With r2SCAN, we obtain for SnPdS [Pca2₁] a density-of-states mass of conduction electrons of 0.46 m₀, a conduction band effective density of states Nc at 300 K of 7.9e+18 per cm³, an energy difference between the first and second conduction bands of 0.11 eV, a hole effective mass of 0.53 m₀, a density of states effective mass of holes of 1.8 m₀ and an effective density of states in the valence band at 300 K of 5.8e+19 per cm³. Calculations on C₁₀H₁₀N₈Ni [P1̄] with r2SCAN+rVV10 yield a cell volume per atom of 10.2 A^3/atom. Calculations on ZnIrNiSc [Pmmm] with r2SCAN yield a Sc 3d orbital occupancy per atom of 2.0, an occupied Sc 3d band centre relative to EF of -2.99 eV, a Ni 3d orbital occupancy per atom of 8.9, an occupied Ni 3d band centre relative to EF of -1.91 eV, an Ir 5d orbital occupancy per atom of 8.3 and an occupied Ir 5d band centre relative to EF of -2.93 eV. Calculations on Ca₂K₂Si₂O₇ [P3̄1m] with r2SCAN yield a K 3p orbital occupancy per atom of 6.0, a K 3p-band center vs. VBM (occupied states) of -12.13 eV, a Si 3p orbital occupancy per atom of 0.9, a Si 3p-band center vs. VBM (occupied states) of -3.40 eV, an O 2p orbital occupancy per atom of 5.3 and an O 2p-band center vs. VBM (occupied states) of -1.83 eV.